Formula & Space group & Theory & Remark & E$_{form}$ [eV per atom] \\
\hline
Mn3Ga2Al & Cmmm & DFT-HSE06 & doubtful: it includes the strain energy of another functional's geometry & -0.03 \\
PdAuSnSb & P3m1 & DFT-r2SCAN & - & -0.28 \\
La2Ir2Cu & Immm & DFT-PBEsol & - & -0.51 \\
Co-Ag-Ir-Al compound Co₆AgIrAl₈ & Pm3̄m, No. 221 & DFT-PBEsol & - & -0.53 \\
BaN3Cl & P21/m & r2SCAN+SOC & doubtful: it includes the strain energy of another functional's geometry & -1.07 \\
Ca$_2$Cu$_3$Al & P6$_3$/mmc & OFR2 & doubtful: it includes the strain energy of another functional's geometry & -0.18 \\
CrAg$_3$Se$_4$ & P$\bar{4}$3m & r2SCAN+rVV10 & doubtful: it includes the strain energy of another functional's geometry & -0.14 \\
Tl$_3$InSc$_4$O$_8$ & Pm & SevenNet-l3i5+D3(BJ) (machine-learned potential) & - & -2.35 \\